Calculated properties

Experiment gives SiO2 (quartz, P3121) a size of the birefringence of 0.009 (amethyst quartz) and a refractive index of 1.544 (optical frequencies). r2SCAN, of the electrons alone, at long wavelengths gives low tridymite (SiO2) (Cc) a birefringence of 0.004 and a refractive index of 1.469.
r2SCAN predicts that Mn3Al (Pm-3m) has a bulk modulus of 74 GPa.